Calculated properties

Crystal  Symmetry  Case  Functional  Work function [eV]
hexagonal FeGa$_2$Sc$_6$  P$\bar{6}$2m  (11$\bar{2}$0) facet, Sc-terminated, with 2 Sc beneath  r2SCAN  3.26
orthorhombic Ga$_3$LaSr  Cmcm  (130) facet, Ga-terminated, with Ga and La beneath  r2SCAN  3.48